First-principles data

crystal, case, method, remark, elastic constant C44 [GPa], elastic constant C55 [GPa], elastic constant C66 [GPa]
polar orthorhombic (Pca21) ZrO2 with Ge on 6.25% of the cation sites and Sn on 6.25% of the cation sites, "0 GPa, Zr28Ge2Sn2O64 quasirandom supercell, single configuration, single domain, 1-axis on the long axis, 3-axis on the polarization vector as defined from cubic fluorite", r2SCAN, not checked against measurements; the polar phase is strongly distorted, 74, 23, 83
polar orthorhombic (Pca21) ZrO2 with Ca on 6.25% of the cation sites and Nb on 12.5% of the cation sites, "0 GPa, Zr26Nb4Ca2O64 quasirandom supercell, single configuration, single domain, 1-axis on the long axis, 3-axis on the polarization vector as defined from cubic fluorite", PBEsol, not checked against measurements, 73, 72, 107
"Pca2₁ HfO2 with 12.5% La on cation sites, compensated by vacancies on 3.12% of O sites", "(001)-oriented film, ε = +2% (biaxial), one Hf28La4O62 special quasirandom structure, monodomain, x1 along the long cell axis, x3 along P referenced to fluorite", LDA, not checked against measurements; the polar phase is strongly distorted, 75, 48, 73
polar orthorhombic (Pca21) ZrO2 with Ga on 9.38% of the cation sites and V on 9.38% of the cation sites, "0 GPa, Zr26Ga3V3O64 quasirandom supercell, single configuration, single domain, 1-axis on the long axis, 3-axis on the polarization vector as defined from cubic fluorite", r2SCAN, not checked against measurements; the polar phase is strongly distorted, 69, 30, 67
"Pca21-phase ZrO2 with magnesium on 3.12% of its cation sites, 1.56% of its O sites vacant to compensate and a further 1.56% vacant without compensation", "0 GPa, Zr31MgO62 quasirandom supercell, single configuration, single domain, 1-axis on the long axis, 3-axis on the polarization vector as defined from cubic fluorite", PBEsol, not checked against measurements, 74, 75, 107
polar orthorhombic (Pca21) ZrO2 with Y on 6.25% of the cation sites and V on 6.25% of the cation sites, "0 GPa, Zr28Y2V2O64 quasirandom supercell, single configuration, single domain, 1-axis on the long axis, 3-axis on the polarization vector as defined from cubic fluorite", r2SCAN+rVV10, not checked against measurements, 65, 45, 84
polar orthorhombic (Pca21) HfO2 with Sc on 12.5% of the cation sites and W on 6.25% of the cation sites, "0 GPa, Hf26Sc4W2O64 quasirandom supercell, single configuration, single domain, 1-axis on the long axis, 3-axis on the polarization vector as defined from cubic fluorite", r2SCAN, not checked against measurements, 90, 77, 119
polar orthorhombic (Pca21) Hf0.5Zr0.5O2 with Sc on 3.12% of the cation sites and H on 1.56% of the anion sites, "stress-free, one quasi-random Zr16Hf15ScO63H cell, single domain, axis 1 the long one and 3 along the polarization as counted from fluorite", r2SCAN, not checked against measurements, 89, 87, 125
"Pca2₁ ZrO2 with 12.5% Ga on cation sites, compensated by vacancies on 3.12% of O sites", "(111)-oriented film, ε = 0% (biaxial), one Zr28Ga4O62 special quasirandom structure, monodomain, x1 along the long cell axis, x3 along P referenced to fluorite", LDA, not checked against measurements; the polar phase is strongly distorted, 64, 51, 68